First-principles data

At the rev-vdW-DF2//r²SCAN+rVV10 level, the reaction Br* + H* → HBr (ligand's removal by adsorbed hydrogen; following HBr → Br* + H*) on uncovered Co(0001) surface (0.84 nm² surface cell) (remark: not checked against measurements) shows a reaction energy (to the separated products) of 2.25 eV, a reaction energy (to the adsorbed products, before desorption) of 1.95 eV and a desorption energy of the gaseous product of 0.30 eV.
At the optB88-vdW//rev-vdW-DF2 level, Si<sub>2</sub>H<sub>6</sub>(a) → SiH<sub>3</sub>SiH<sub>2</sub>(a) + H(a) on Si-terminated Mo<sub>3</sub>Si(110) predosed to a coverage of 8.9 Cl atoms/nm² (surface cell area 1.35 nm²) (remark: not checked against measurements; an adsorbed state may be short-lived; the layer rearranges into a higher form than its reference, and a lower one may exist) shows a reaction energy (each species adsorbed separately) of 0.79 eV.
At the optB88-vdW//rev-vdW-DF2 level, the reaction Ti(CH3)Cp2* → Ti(CH3)(Cp)* + (Cp)* on N/Ti-terminated TiN(100) (remark: this method puts whole depositions too far uphill) shows a reaction energy (each species adsorbed separately) of -0.10 eV.
At the ωB97M-V//r²SCAN+rVV10 level, the reaction O-H* + WF6 → O-WF5* + HF (first ligand exchange) on hydroxylated bixbyite In<sub>2</sub>O<sub>3</sub>(111) with 3.4 bridging OH/nm² (1.78 nm² surface cell) (remark: not checked against measurements) shows a reaction energy (from the separated reactants to the separated products, at the best site found) of -1.56 eV.
According to rev-vdW-DF2, AlH(CH<sub>3</sub>O)* → Al(CH<sub>3</sub>O)* + H* on the Al-terminated D0₂₃ ZrAl<sub>3</sub>(110) surface (remark: this method puts whole depositions too far uphill) has a reaction energy (each species adsorbed separately) of 0.42 eV.
According to r²SCAN+rVV10, the reaction F* + H* → HF(g) (recombinative desorption) at two neighbouring top atoms (Ge-F and Ge-H) on Si(111) surface with its remaining dangling bonds terminated by H (1.15 nm² surface cell) (remark: not checked against measurements; a state with two lone dangling bonds may have a lower, spin-polarized form) has a reaction energy (to the separated products) of 2.13 eV, a reaction energy (to the adsorbed products, before desorption) of 1.73 eV and a desorption energy of the gaseous product of 0.40 eV.
According to r²SCAN on r²SCAN+rVV10 geometries, the reaction Si-Si + HCl → Si-Cl + H-Si of one molecule with one Si-Si bond in SiOₓ glass (x = 1.75, simulated as Si<sub>40</sub>O<sub>70</sub>) (representative site, bond length 2.34 Å, first shell of attacked Si: 3 O + 1 Si, first shell of leaving Si: 3 O + 1 Si at 102°, 115°, 120° to the bond) (remark: the same calculation in r2SCAN+rVV10 missed its lab check on reaction energies; the glass is a bond-switching model) has a reaction energy (from the free gas and the empty glass, negative if favourable) of 0.29 eV.
According to ωB97M-V//r²SCAN+rVV10 with a CCSD(T) cluster correction, the reaction O-H* + O-PCl2* → (O)2PCl* + HCl (later ligand exchange; following O-H* + PCl3 → O-PCl2* + HCl; the grafted P is bonded to one O of the surface) on amorphous SiO2 with 4.1 OH per nm² (1.45 nm² cell) (remark: not checked against measurements; one patch of a glass that a learned potential made) has a reaction energy (to the separated products) of 0.20 eV, a reaction energy (to the adsorbed products, before desorption) of -0.11 eV and a desorption energy of the gaseous product of 0.31 eV.
According to rev-vdW-DF2, SiH<sub>3</sub>CH<sub>3</sub>* dissociation to CH<sub>3</sub>* + SiH<sub>3</sub>* on Si-precovered CoSi(100) (Co/Si termination, 13.7 Si adatoms nm⁻²) (surface cell area 1.17 nm²) (remark: not checked against measurements) has a reaction energy (each species adsorbed separately) of -1.10 eV.
At the r²SCAN+rVV10//rev-vdW-DF2 level, dissociation of adsorbed SiHCl<sub>3</sub> into adsorbed SiCl<sub>3</sub> and adsorbed H on Ni-terminated δ-Ni<sub>2</sub>Si(100), axes ordered b < a < c, at a PF<sub>3</sub> precoverage of 2.9 nm⁻² (surface cell area 1.05 nm²) (remark: not checked against measurements; the layer rearranges into a higher form than its reference, and a lower one may exist; an adsorbed state may be short-lived; it may split as it lands) shows a reaction energy (each species adsorbed separately) of -0.60 eV.
At the r²SCAN+rVV10//rev-vdW-DF2 level, the reaction AlCl2* → AlCl* + Cl* on Al-terminated Ni2Al3(10-11) (remark: this method puts whole depositions too far uphill) shows a reaction energy (each species adsorbed separately) of -0.60 eV.
According to RPBE//rev-vdW-DF2, the reaction MoOCl<sub>4</sub>* + SiI<sub>3</sub>* → MoOCl<sub>3</sub>* + SiClI<sub>3</sub>* on Si-terminated hexagonal MoSi<sub>2</sub>(10-11) (remark: this method puts whole depositions too far uphill; the surface itself rearranges; an adsorbate has partly split) has a reaction energy (each species adsorbed separately) of -0.12 eV.
At the PBE0-D3(BJ) on r²SCAN+rVV10 geometries level, the reaction Zn-O + H2 → Zn-H + H-O of one molecule with one Zn-O bond in InGaZnO<sub>4</sub> (amorphous) (at one 1.99 Å bond picked for a low product, with the attacked Zn bonded to 4 O, and the leaving O to 1 Ga, 1 Zn and 1 In at angles of 100° and 116° to the bond) (remark: the same calculation in r2SCAN+rVV10 missed its lab check on reaction energies; a learned potential made the glass; other bonds change too; the search is unsure in glasses with a metal; reducing the cations instead may be far more favourable; includes a lasting rearrangement of the glass) shows a reaction energy (from the free gas and the empty glass, negative if favourable) of -0.36 eV.
At the rev-vdW-DF2 level, the reaction Hf(CH3)2Cp2* → Hf(CH3)Cp2* + CH3* on Hf/N-terminated HfN(100) (remark: this method puts whole depositions too far uphill; an adsorbed state has a lower form, perhaps behind a barrier) shows a reaction energy (each species adsorbed separately) of -0.79 eV.
According to r²SCAN+rVV10, the reaction OH* + H* → H2O(g) (recombinative desorption) at two neighbouring top atoms (Al-OH and Al-H) on H-terminated AlN(0001) apart from the reaction site (0.75 ML H coverage, 1.00 nm² surface cell) (remark: not checked against measurements) has a reaction energy (to the separated products) of 4.02 eV, a reaction energy (to the adsorbed products, before desorption) of 2.03 eV and a desorption energy of the gaseous product of 1.99 eV.
At the rev-vdW-DF2 level, Al(CH<sub>3</sub>)ClF* → Al(CH<sub>3</sub>)Cl* + F* on Al/Ru-terminated RuAl(110) (remark: this method puts whole depositions too far uphill) shows a reaction energy (each species adsorbed separately) of 0.60 eV.
According to optB88-vdW//rev-vdW-DF2, the reaction of adsorbed MoNBr<sub>2</sub> with adsorbed H to produce adsorbed MoNBr and HBr on the Mo/N-terminated (001) surface of β-Mo<sub>2</sub>N (remark: this method puts whole depositions too far uphill) has a reaction energy (each species adsorbed separately) of 1.71 eV.
According to r²SCAN+rVV10//rev-vdW-DF2, the reaction Zr(CH3O)(MeCp)* → Zr(CH3O)* + (MeCp)* on Si-terminated ZrSi2(021) (axes c < a < b) (remark: this method puts whole depositions too far uphill) has a reaction energy (each species adsorbed separately) of 1.15 eV.
At the r²SCAN+rVV10 level, the etch step CCl4(g) → CCl3 (on 1 Sr) + Cl (on 2 Sr), where the CCl3 is held only through its Cl, with no bond from its C to the surface (CCl4 breaking its C-Cl bond) on bare tetragonal SrTiO3(001), SrO-ended (1.21 nm² cell) (remark: not checked against measurements; the path was followed in a higher electronic state) shows a reaction energy (from the separated reactants to the product) of 0.28 eV.
According to rev-vdW-DF2//r²SCAN+rVV10, the etch step (*N)2(*NH)Si(OH) + H2O(g) → (*N)2Si(OH)2···*NH2 (H2O adding across the Si-N back bond (to *NH), with a neighbouring group of the surface as the proton's relay) on a-Si<sub>3</sub>N<sub>4</sub> with 4.3 NH<sub>2</sub>/nm² and 4.3 NH/nm² (Si site, starting neighbours O 1.64 Å, N 1.71 Å, N 1.79 Å, N 1.86 Å, 1.16 nm² surface cell) (remark: not checked against measurements; its edge-sharing tetrahedra may be unusually reactive; one patch of a glass that a learned potential made; one site of one small amorphous model; other bonds change too; the surface is metastable, as it has a lower form) has a reaction energy (from the separated reactants to the product) of -2.34 eV.
According to rev-vdW-DF2, the surface reaction HCOOH* → COOH* + H* over Ir(111) at a Me-amd coverage of 2.5 per nm² (1.61 nm² cell, Me-amd: N,N'-dimethylacetamidinate) (remark: not checked against measurements) has a reaction energy (each species adsorbed separately) of -0.51 eV.
According to rev-vdW-DF2, the reaction Al(CH2CHCH2)* → Al* + CH2CHCH2* on Al-terminated NiAl(100) (remark: this method puts whole depositions too far uphill) has a reaction energy (each species adsorbed separately) of -0.86 eV.
At the r²SCAN+rVV10//rev-vdW-DF2 level, the reaction Rh(CH2CHCH2)* + H* → Rh* + CH3CHCH2* on Rh(100) (remark: this method puts whole depositions too far uphill) shows a reaction energy (each species adsorbed separately) of 0.42 eV.
According to optB88-vdW//rev-vdW-DF2, adsorbed CH<sub>3</sub>CH(CH<sub>3</sub>)NH<sub>2</sub> → adsorbed CH<sub>3</sub>CH(CH<sub>3</sub>)NH + adsorbed H on θ-CuAl<sub>2</sub>(101) with Al/Cu termination (remark: not checked against measurements) has a reaction energy (each species adsorbed separately) of -0.30 eV.